DFT results

Within hybrid DFT (HSE06), neutral antisite Te on the Cd sublattice (Te$_{\mathrm{Cd}}$) (site 4 of 4) in MgCd$_4$Se$_2$Te$_3$ [Cm] (30-atom cell) is found to have an average outward displacement of the defect's nearest neighbors of 0.164 Å and a maximum host-atom displacement of 0.306 Å. Neutral antisite Ca on the Zn sublattice (Ca$_{\mathrm{Zn}}$) (8-fold site) in Ca$_2$Au$_3$Zn$_6$ [P31m] (33-atom cell) was studied in DFT (r2SCAN), where its average outward displacement of the defect's nearest neighbors equals 0.311 Å and its maximum host-atom displacement equals 0.717 Å. Within DFT (r2SCAN), a neutral C vacancy (site 4 of 4) in Nb2MoAlC2 [P3m1] (48-atom cell) is found to have an average outward displacement of the defect's nearest neighbors of -0.043 Å and a maximum host-atom displacement of 0.074 Å. A neutral Pt vacancy (5-fold site) in Y2Pt3AuGa4 [P-4m2] (30-atom cell) was studied in DFT (r2SCAN), where its average outward displacement of the defect's nearest neighbors equals -0.191 Å and its maximum host-atom displacement equals 0.202 Å. Within DFT (r2SCAN), a neutral Al vacancy (V$_{\mathrm{Al}}$) (site 1 of 6) in WAl$_3$ [C2/m] (32-atom cell) is found to have an average outward displacement of the defect's nearest neighbors of -0.038 Å and a maximum host-atom displacement of 0.166 Å. Within DFT (r2SCAN), a neutral P vacancy (site 2 of 2) in Ga8P3As5 [P2] (32-atom cell) is found to have an average outward displacement of the defect's nearest neighbors of -0.257 Å and a maximum host-atom displacement of 0.383 Å. Within DFT (PBEsol), neutral antisite La on the Pt sublattice (La$_{\mathrm{Pt}}$) (site 1 of 3) in La$_2$Pt$_4$SnSi$_3$ [P-4m2] (30-atom cell) is found to have an average outward displacement of the defect's nearest neighbors of 0.343 Å and a maximum host-atom displacement of 0.349 Å. Within DFT (r2SCAN), a neutral As vacancy (V$_{\mathrm{As}}$) (site 1 of 2) in Ga$_6$SbAs$_5$ [P31m] (36-atom cell) is found to have an average outward displacement of the defect's nearest neighbors of -0.198 Å and a maximum host-atom displacement of 0.440 Å. A neutral Zr vacancy (site 3 of 3) in HfZr2N3 [P-6m2] (48-atom cell) was studied in DFT (r2SCAN), where its average outward displacement of the defect's nearest neighbors equals 0.095 Å and its maximum host-atom displacement equals 0.096 Å. A neutral S vacancy (V$_{\mathrm{S}}$) in NiCr$_2$S$_4$ [Fd-3m] (28-atom cell) was studied in DFT (PBEsol) (remark: doubtful), where its average outward displacement of the defect's nearest neighbors equals 0.231 Å and its maximum host-atom displacement equals 0.325 Å. Within DFT (r2SCAN), a neutral Al-on-Sn antisite in La9AlSn2 [P4/mmm] (24-atom cell) is found to have an average outward displacement of the defect's nearest neighbors of -0.019 Å and a maximum host-atom displacement of 0.030 Å. Within DFT (r2SCAN), a neutral Ni vacancy (V$_{\mathrm{Ni}}$) in Zr$_4$NiSn [P4/mcc] (24-atom cell) is found to have an average outward displacement of the defect's nearest neighbors of 0.027 Å and a maximum host-atom displacement of 0.220 Å. A neutral P vacancy (V$_{\mathrm{P}}$) in Y$_3$PBi$_2$ [P-3m1] (24-atom cell) was studied in DFT (r2SCAN), where its average outward displacement of the defect's nearest neighbors equals 0.088 Å and its maximum host-atom displacement equals 0.091 Å. A neutral Y vacancy in LiYPo2 [R-3m] (28-atom cell) was studied in DFT (r2SCAN), where its average outward displacement of the defect's nearest neighbors equals -0.057 Å and its maximum host-atom displacement equals 0.081 Å. A neutral Ni vacancy in Ba2PtNi [R3m] (28-atom cell) was studied in DFT (r2SCAN), where its average outward displacement of the defect's nearest neighbors equals 0.214 Å and its maximum host-atom displacement equals 0.214 Å. A neutral Nb vacancy (V$_{\mathrm{Nb}}$) in NbRu$_2$Fe [P4/mmm] (32-atom cell) was studied in DFT (r2SCAN), where its average outward displacement of the defect's nearest neighbors equals -0.034 Å and its maximum host-atom displacement equals 0.121 Å. Within DFT (PBEsol), a neutral Co vacancy (V$_{\mathrm{Co}}$) (site 2 of 3) in CrCo$_7$ [P-6m2] (24-atom cell) (remark: doubtful) is found to have an average outward displacement of the defect's nearest neighbors of -0.022 Å and a maximum host-atom displacement of 0.044 Å. Within DFT (r2SCAN), a neutral O vacancy (V$_{\mathrm{O}}$) (next to 1 Cu and 3 In) in CuIn$_4$AlO$_8$ [F-43m] (28-atom cell) is found to have an average outward displacement of the defect's nearest neighbors of -0.211 Å and a maximum host-atom displacement of 0.881 Å. Within DFT (r2SCAN), a neutral Ru vacancy (V$_{\mathrm{Ru}}$) (site 2 of 3) in Ru$_5$CoAl$_6$ [P4/mmm] (24-atom cell) is found to have an average outward displacement of the defect's nearest neighbors of -0.014 Å and a maximum host-atom displacement of 0.036 Å. Within DFT (r2SCAN), a neutral Cd vacancy in Cu2CdGeS4 [I-42m] (32-atom cell) is found to have an average outward displacement of the defect's nearest neighbors of -0.176 Å and a maximum host-atom displacement of 0.184 Å. A neutral La-on-Al antisite (site 1 of 4) in SrLa3Al8 [Cm] (36-atom cell) was studied in DFT (r2SCAN), where its average outward displacement of the defect's nearest neighbors equals 0.156 Å and its maximum host-atom displacement equals 0.161 Å. A neutral Er vacancy (V$_{\mathrm{Er}}$) in half-Heusler ErAuSn [F-43m] (24-atom cell) was studied in DFT (PBEsol), where its average outward displacement of the defect's nearest neighbors equals -0.074 Å and its maximum host-atom displacement equals 0.074 Å. A neutral Ir vacancy (site 1 of 2) in Ti3Nb3Ir2 [Pmm2] (32-atom cell) was studied in DFT (r2SCAN), where its average outward displacement of the defect's nearest neighbors equals 0.054 Å and its maximum host-atom displacement equals 0.074 Å. Within DFT (r2SCAN), neutral antisite Co on the Ni sublattice (Co$_{\mathrm{Ni}}$) (next to 2 Co, 6 Fe and 4 Ni) in Fe$_2$CoNi$_3$ [Cmmm] (36-atom cell) is found to have an average outward displacement of the defect's nearest neighbors of -0.002 Å and a maximum host-atom displacement of 0.030 Å.